{"compound": "Be3Ni", "space_group": "P63/mmc", "system": "non-spin-polarized", "method": "r2SCAN", "E_form [eV atom⁻¹]": -0.3}